DFT results

Cu2Se3 (P-1) was studied in r²SCAN+rVV10, where its density equals 5.56 g/cm³, its E_hull (compound itself excluded from the hull) equals 56 meV/atom, its atomization energy per atom equals 3.38 eV per atom and its density of states at the Fermi energy equals 0.38 per eV per atom.
Within r2SCAN, NiZrN2 (P3m1, #156) is found to have a density of 6.08 g/cm³, an atomization energy per atom of 5.86 eV per atom and a density of states at the Fermi energy of 0.307 per eV per atom.
Within r²SCAN+rVV10, ordered Rb0.5Na0.5MnP (P4/nmm, #129) is found to have a density of 3.65 g/cm³, an E_hull (compound itself excluded from the hull) of 6 meV/atom and an atomization energy per atom of 3.34 eV per atom.
Within r2SCAN, NiGaAl (F-43m, #216) is found to have a density of 5.81 g/cm³, an E_hull (compound itself excluded from the hull) of 82 meV/atom, an atomization energy per atom of 4.09 eV per atom and a density of states at the Fermi energy of 0.40 per eV per atom.
Ge2ON2 (Pmma, #51) was studied in r2SCAN, where its density equals 4.43 g/cm³ and its atomization energy per atom equals 4.15 eV per atom.
AgZnBSe3 (I-42d, #122) was studied in r²SCAN+rVV10, where its density equals 5.80 g/cm³, its E_hull (compound itself excluded from the hull) equals 72 meV/atom and its atomization energy per atom equals 3.53 eV per atom.
Within r2SCAN, ZnAl2B2ON4 (P21, #4) is found to have a density of 3.64 g/cm³ and an atomization energy per atom of 5.69 eV per atom.
Ba8Y4CuW3O24 (I4/mmm, #139) was studied in r²SCAN+U, where its density equals 6.80 g/cm³ and its E_hull (compound itself excluded from the hull) equals 19 meV/atom.